Crystal & Space group & Case & Method & Remark & Result & experiment \\
\hline
HfNb$_{11}$ & Immm & - & r²SCAN & - & cell volume per atom 18.3 Å³ per atom & - \\
Pt$_2$S$_2$SeTe & P2$_1$/m & - & HSE12s & - & computed band gap 0.00 eV & - \\
zinc sulfide & P6$_3$mc & +2.25% axial strain in the [1$\bar{1}$00] direction & GGA-PBEsol & - & effective mass of electrons 0.17 mₑ & unstrained ZnS (phase not stated): electron mass = 0.28 m_e (at Γ) \\
SiO2 & P6322 & -1.6% uniaxial strain along [0001] & GGA-PBEsol & - & m$_h$* (harmonic average over directions) 1.629 mₑ; elastic strain energy 2.926 meV atom⁻¹; applied uniaxial stress (σ > 0 for tension) -3.420 GPa & - \\
Sc$_2$TiAs$_3$ & I4/mmm & - & PBEsol+DMFT & - & maximum PM-phase persistent d-shell moment 0.224 Bohr magnetons; maximum equal-time d-shell moment 1.593 Bohr magnetons; mass enhancement factor 1.169 & - \\
HfRuGe & P-62m & - & HSEsol & - & computed band gap 0.00 eV & - \\
RhAgCu6 & Pmm2 & - & PET-OMat-S (machine-learned potential) & - & G$_{Hill}$ 43.68 GPa; VRH Young's modulus 118.9 GPa; max. Γ phonon freq. (computed cell) 249.4 cm⁻¹; Poisson's ratio (Voigt–Reuss–Hill average) 0.361; longitudinal sound velocity v$_l$ (polycrystalline) 4.609 km/s; transverse acoustic velocity v$_T$ in polycrystalline form 2.146 km/s & - \\
MgCdZn$_2$Te$_4$ & I$\bar{4}$m2 & - & MACE-MPA-0 (machine-learned potential) & - & ΔH$_f$ -0.36 eV/atom & - \\
Mo2W5 & R-3m & on the lattice of Ta2W5 & EAM (force field) & - & C$_{44}$ 140.2 GPa; Poisson's ratio (Voigt–Reuss–Hill average) 0.279; longitudinal sound velocity v$_l$ (polycrystalline) 5.266 km/s; transverse acoustic velocity v$_T$ in polycrystalline form 2.916 km/s; elastic Debye temperature θ$_D$ 380.8 K & - \\
Au$_4$Cu$_3$ & Immm & - & HSEsol & - & computed band gap 0.00 eV & - \\
C10H24P2O4 & C2/m & -2% uniaxial strain along [001] & HSE06+D3(BJ) & - & computed direct gap E$_g$,dir 5.134 eV & - \\
neptunium monoselenide & Fm$\bar{3}$m & - & GGA-PBEsol & - & cell volume per atom 23.0 Å³ per atom & - \\
C$_{14}$H$_{24}$Sn$_2$ & C2/m & - & r2SCAN+D3(BJ) & doubtful & effective mass of electrons 2.29 mₑ & - \\
CaSnS$_2$ & P4/mmm & - & vdW-DF-cx & - & K$_0$ 59 GPa & - \\
La$_2$PdAs$_2$ & P6$_3$/mmc & - & PET-OMAD-S (machine-learned potential) & - & lowest zone-center optical phonon frequency (negative if imaginary) 34.84 cm⁻¹ & - \\
ReNiSn & P$\bar{4}$3m & - & r²SCAN & - & cell volume per atom 16.8 Å³ per atom & - \\
RbCdCl$_2$Br & P4/mmm & - & r²SCAN & - & m$_h$* (harmonic average over directions) 0.566 mₑ & - \\
TiS$_2$Br$_2$ & C2/m & - & rev-vdW-DF2 & - & m$_h$* (harmonic average over directions) 2.481 mₑ & - \\
corundum-type V2O3 & R-3c & +2% uniaxial strain along [11-20] & GGA-PBEsol & doubtful & elastic strain energy 2.725 meV atom⁻¹; applied uniaxial stress (σ > 0 for tension) 4.778 GPa & - \\
Eu3GaSn2Sb & Cmce & - & PBE+U & - & ΔH$_f$ -0.54 eV/atom & - \\
MgSc$_4$Al$_5$ & P4/mmm & - & r2SCAN+D3(BJ) & - & cell volume per atom 18.8 Å³ per atom & - \\
SmAu2Ge2 & I4/mmm, No. 139 & - & PET-OMat-S (machine-learned potential) & - & ΔH$_f$ -0.54 eV/atom & - \\
CaLaAuZn & F$\bar{4}$3m & - & HSEsol & - & computed band gap 0.00 eV & - \\
Zr$_2$CoGe & P2$_1$/m & -1% biaxial strain parallel to (010) & GGA-PBEsol & - & DOS within ~0.2 eV of E$_F$ 0.945 states/eV per atom; elastic strain energy 1.970 meV atom⁻¹; mean in-plane stress (negative in compression) -1.734 GPa & - \\